| Crystal | Space group | Functional | Interband ε2 (3 eV) | Interband ε2 (5 eV) |
|---|---|---|---|---|
| NdRuSi2 | P21/m | r2SCAN meta-GGA | 14 | 9.6 |